{"compound": "chalcopyrite BeSnP₂", "system": "Fe interstitial", "method": "the study of a defect (r²SCAN, against HSE06's band edges)", "defect formation energy E_f (E_F at midgap, most favorable chemical potentials) [eV]": 2.49, "midgap interstitial formation energy E_form relative to the elemental phase [eV]": 2.07}
{"compound": "edgarbaileyite (Hg₆Si₂O₇)", "method": "DD-RSH-CAM with spin-orbit coupling", "calculated energy by which the lowest direct gap exceeds the band gap with the DD-RSH-CAM functional [eV]": 0.47}
{"compound": "MgCN₂", "space_group": "R3̄m", "method": "r²SCAN+rVV10, without spin-orbit coupling, at 300 K", "electron density-of-states effective mass [m_e]": 2.25, "density of states effective mass of holes m_dh [m_e]": 3.16}
{"compound": "HgZnSn₂Sb₄", "space_group": "I4̄", "method": "r²SCAN+rVV10", "bulk modulus [GPa]": 48}
{"compound": "Ca₁₅PbGe₁₆O₄₈", "space_group": "Cm", "method": "r²SCANh", "calculated band gap with SOC [eV]": 2.79, "mass density [g/cm³]": 5.51, "energy relative to competing phases [meV/atom]": 77}
{"compound": "cubic perovskite SrSiO₃", "method": "r2SCAN meta-GGA", "hole polaron level depth (ε_pol − E_VBM) [eV]": 1.36, "stabilisation energy of the self-trapped hole relative to the delocalised hole [eV]": 0.32}
{"compound": "Li₂(BF₄)F(001) surface", "space_group": "I4₁/amd", "method": "r2SCAN meta-GGA", "E_surf [J/m2]": 0.33}
{"compound": "Cu₅Si₂(112) surface", "space_group": "C2/m", "method": "r2SCAN meta-GGA", "E_surf [J/m2]": 0.91}